Computed values

RbSeO₂Cl (space group P2₁/m) by DFT-r2SCAN -> computed least direct gap 2.36 eV
C15H12S8 (space group P21/c) by DFT-HSE06 -> computed least direct gap 2.55 eV, computed band gap with spin-orbit coupling 2.55 eV